Simulation summary

compound	case	method	remark	result
gaseous AlH2(SiH3)	name: dihydrido(silyl)aluminium	ωB97M-V//ωB97X-D3(BJ)	-	Si 3p character of the orbital vacated on vertical ionization 42 %; H 1s character of the orbital vacated on vertical ionization 29 %; Al 3p character of the orbital vacated on vertical ionization 20 %; portion of the vertically ionised orbital falling outside the shells occupied in the free atoms 6 %; rms radius of the orbital vacated by ionization without geometry relaxation 1.9 Å
gaseous SiCl2(SMe)	name: dichloro(methanethiolato)silicon	ωB97M-V//ωB97X-D3(BJ)	-	Si 3p character of the orbital vacated on vertical ionization 31 %; Si 3s character of the orbital vacated on vertical ionization 22 %; S 3p character of the orbital vacated on vertical ionization 21 %; Cl 3p character of the orbital vacated on vertical ionization 21 %; portion of the vertically ionised orbital falling outside the shells occupied in the free atoms 5 %; rms radius of the orbital vacated by ionization without geometry relaxation 2.0 Å
gaseous SiF2(SMe)	name: difluoro(methanethiolato)silicon	ωB97M-V//ωB97X-D3(BJ)	-	Si 3p character of the orbital vacated on vertical ionization 30 %; Si 3s character of the orbital vacated on vertical ionization 27 %; S 3p character of the orbital vacated on vertical ionization 26 %; F 2p character of the orbital vacated on vertical ionization 11 %; portion of the vertically ionised orbital falling outside the shells occupied in the free atoms 7 %; rms radius of the orbital vacated by ionization without geometry relaxation 1.8 Å
gaseous SiH2(NH2)	name: amidodihydridosilicon	ωB97M-V//ωB97X-D3(BJ)	-	Si 3p character of the orbital vacated on vertical ionization 56 %; N 2p character of the orbital vacated on vertical ionization 19 %; Si 3s character of the orbital vacated on vertical ionization 13 %; H 1s character of the orbital vacated on vertical ionization 8 %; rms radius of the orbital vacated by ionization without geometry relaxation 1.7 Å
gaseous SiMe(NCO)	name: (isocyanato)(methyl)silicon	ωB97M-V//ωB97X-D3(BJ)	-	Si 3p character of the orbital vacated on vertical ionization 37 %; Si 3s character of the orbital vacated on vertical ionization 26 %; C 2p character of the orbital vacated on vertical ionization 16 %; N 2p character of the orbital vacated on vertical ionization 8 %; O 2p character of the orbital vacated on vertical ionization 4 %; rms radius of the orbital vacated by ionization without geometry relaxation 1.9 Å
gaseous SiH3SiH	name: silylsilylene	ωB97M-V//ωB97X-D3(BJ)	-	Si 3p character of the orbital vacated on vertical ionization 70 %; Si 3s character of the orbital vacated on vertical ionization 17 %; H 1s character of the orbital vacated on vertical ionization 8 %; portion of the vertically ionised orbital falling outside the shells occupied in the free atoms 4 %; rms radius of the orbital vacated by ionization without geometry relaxation 1.9 Å
gaseous SiCl2(OtBu)	name: (tert-butoxo)dichlorosilicon	ωB97M-V//ωB97X-D3(BJ)	-	Si 3p character of the orbital vacated on vertical ionization 30 %; Si 3s character of the orbital vacated on vertical ionization 26 %; Cl 3p character of the orbital vacated on vertical ionization 24 %; O 2p character of the orbital vacated on vertical ionization 11 %; portion of the vertically ionised orbital falling outside the shells occupied in the free atoms 6 %; rms radius of the orbital vacated by ionization without geometry relaxation 1.8 Å
gaseous SiH2(NMe2)	name: (dimethylamido)dihydridosilicon	ωB97M-V//ωB97X-D3(BJ)	-	Si 3p character of the orbital vacated on vertical ionization 52 %; N 2p character of the orbital vacated on vertical ionization 22 %; H 1s character of the orbital vacated on vertical ionization 12 %; Si 3s character of the orbital vacated on vertical ionization 11 %; rms radius of the orbital vacated by ionization without geometry relaxation 1.8 Å
gaseous SiHMe(OEt)	name: ethoxohydrido(methyl)silicon	ωB97M-V//ωB97X-D3(BJ)	-	Si 3p character of the orbital vacated on vertical ionization 56 %; Si 3s character of the orbital vacated on vertical ionization 14 %; O 2p character of the orbital vacated on vertical ionization 12 %; H 1s character of the orbital vacated on vertical ionization 9 %; C 2p character of the orbital vacated on vertical ionization 4 %; portion of the vertically ionised orbital falling outside the shells occupied in the free atoms 4 %
gaseous GaMe2(SiH3)	name: dimethyl(silyl)gallium	ωB97M-V//ωB97X-D3(BJ)	-	Si 3p character of the orbital vacated on vertical ionization 39 %; C 2p character of the orbital vacated on vertical ionization 24 %; Ga 4p character of the orbital vacated on vertical ionization 15 %; H 1s character of the orbital vacated on vertical ionization 12 %; portion of the vertically ionised orbital falling outside the shells occupied in the free atoms 5 %; rms radius of the orbital vacated by ionization without geometry relaxation 2.1 Å
gaseous SiH2(OtBu)	name: (tert-butoxo)dihydridosilicon	ωB97M-V//ωB97X-D3(BJ)	-	Si 3p character of the orbital vacated on vertical ionization 58 %; O 2p character of the orbital vacated on vertical ionization 14 %; Si 3s character of the orbital vacated on vertical ionization 13 %; H 1s character of the orbital vacated on vertical ionization 10 %; rms radius of the orbital vacated by ionization without geometry relaxation 1.7 Å
gaseous SnMe3(SiH3)	name: trimethyl(silyl)tin	ωB97M-V//ωB97X-D3(BJ)	-	Si 3p character of the orbital vacated on vertical ionization 38 %; Sn 5p character of the orbital vacated on vertical ionization 25 %; C 2p character of the orbital vacated on vertical ionization 17 %; H 1s character of the orbital vacated on vertical ionization 13 %; portion of the vertically ionised orbital falling outside the shells occupied in the free atoms 4 %; rms radius of the orbital vacated by ionization without geometry relaxation 2.1 Å
gaseous SiMe2(SiH3)	name: dimethyl(silyl)silicon	ωB97M-V//ωB97X-D3(BJ)	-	Si 3p character of the orbital vacated on vertical ionization 73 %; H 1s character of the orbital vacated on vertical ionization 12 %; Si 3s character of the orbital vacated on vertical ionization 8 %; rms radius of the orbital vacated by ionization without geometry relaxation 1.8 Å
gaseous SiF	name: fluorosilylidyne radical	ωB97M-V//ωB97X-D3(BJ)	-	Si 3p character of the orbital vacated on vertical ionization 91 %; F 2p character of the orbital vacated on vertical ionization 6 %; rms radius of the orbital vacated by ionization without geometry relaxation 1.6 Å
gaseous Co(SiH3)(CO)	name: carbonyl(silyl)cobalt	ωB97M-V//ωB97X-D3(BJ)	spin-contaminated	Si 3p character of the orbital vacated on vertical ionization 56 %; Co 4s character of the orbital vacated on vertical ionization 23 %; H 1s character of the orbital vacated on vertical ionization 7 %; Si 3s character of the orbital vacated on vertical ionization 5 %; portion of the vertically ionised orbital falling outside the shells occupied in the free atoms 5 %; rms radius of the orbital vacated by ionization without geometry relaxation 1.7 Å
gaseous SiMe2(SMe)	name: (methanethiolato)dimethylsilicon	ωB97M-V//ωB97X-D3(BJ)	-	Si 3p character of the orbital vacated on vertical ionization 51 %; S 3p character of the orbital vacated on vertical ionization 18 %; Si 3s character of the orbital vacated on vertical ionization 13 %; H 1s character of the orbital vacated on vertical ionization 7 %; C 2p character of the orbital vacated on vertical ionization 6 %; rms radius of the orbital vacated by ionization without geometry relaxation 1.9 Å
gaseous SiH2(NMe3)	name: dihydrido(trimethylamine)silicon	ωB97M-V//ωB97X-D3(BJ)	-	Si 3p character of the orbital vacated on vertical ionization 64 %; Si 3s character of the orbital vacated on vertical ionization 22 %; H 1s character of the orbital vacated on vertical ionization 10 %; rms radius of the orbital vacated by ionization without geometry relaxation 1.6 Å
gaseous SiMe2(OEt)	name: ethoxodimethylsilicon	ωB97M-V//ωB97X-D3(BJ)	-	Si 3p character of the orbital vacated on vertical ionization 53 %; Si 3s character of the orbital vacated on vertical ionization 15 %; O 2p character of the orbital vacated on vertical ionization 10 %; H 1s character of the orbital vacated on vertical ionization 8 %; C 2p character of the orbital vacated on vertical ionization 8 %; portion of the vertically ionised orbital falling outside the shells occupied in the free atoms 5 %
gaseous SiMe2I	name: iododimethylsilicon	ωB97M-V//ωB97X-D3(BJ)	-	Si 3p character of the orbital vacated on vertical ionization 52 %; I 5p character of the orbital vacated on vertical ionization 17 %; Si 3s character of the orbital vacated on vertical ionization 13 %; C 2p character of the orbital vacated on vertical ionization 7 %; H 1s character of the orbital vacated on vertical ionization 6 %; rms radius of the orbital vacated by ionization without geometry relaxation 1.9 Å
gaseous SiMe2(NHSiMe3)	name: dimethyl(trimethylsilylamido)silicon	ωB97M-V//ωB97X-D3(BJ)	-	Si 3p character of the orbital vacated on vertical ionization 51 %; N 2p character of the orbital vacated on vertical ionization 14 %; Si 3s character of the orbital vacated on vertical ionization 14 %; C 2p character of the orbital vacated on vertical ionization 7 %; H 1s character of the orbital vacated on vertical ionization 6 %; portion of the vertically ionised orbital falling outside the shells occupied in the free atoms 5 %
gaseous SiHBr2	name: dibromosilyl radical	ωB97M-V//ωB97X-D3(BJ)	-	Si 3p character of the orbital vacated on vertical ionization 43 %; Br 4p character of the orbital vacated on vertical ionization 31 %; Si 3s character of the orbital vacated on vertical ionization 17 %; H 1s character of the orbital vacated on vertical ionization 6 %; rms radius of the orbital vacated by ionization without geometry relaxation 1.9 Å
gaseous SiCpF2	name: (cyclopentadienyl)difluorosilicon	ωB97M-V//ωB97X-D3(BJ)	-	Si 3p character of the orbital vacated on vertical ionization 40 %; Si 3s character of the orbital vacated on vertical ionization 24 %; C 2p character of the orbital vacated on vertical ionization 15 %; F 2p character of the orbital vacated on vertical ionization 12 %; portion of the vertically ionised orbital falling outside the shells occupied in the free atoms 6 %; rms radius of the orbital vacated by ionization without geometry relaxation 1.7 Å
gaseous SiH2(PMe3)	name: dihydrido(trimethylphosphine)silicon	ωB97M-V//ωB97X-D3(BJ)	-	Si 3p character of the orbital vacated on vertical ionization 62 %; Si 3s character of the orbital vacated on vertical ionization 23 %; H 1s character of the orbital vacated on vertical ionization 7 %; rms radius of the orbital vacated by ionization without geometry relaxation 1.8 Å
gaseous SiF2I	name: difluoroiodosilyl radical	ωB97M-V//ωB97X-D3(BJ)	-	Si 3p character of the orbital vacated on vertical ionization 28 %; Si 3s character of the orbital vacated on vertical ionization 28 %; I 5p character of the orbital vacated on vertical ionization 27 %; F 2p character of the orbital vacated on vertical ionization 11 %; portion of the vertically ionised orbital falling outside the shells occupied in the free atoms 5 %; rms radius of the orbital vacated by ionization without geometry relaxation 1.9 Å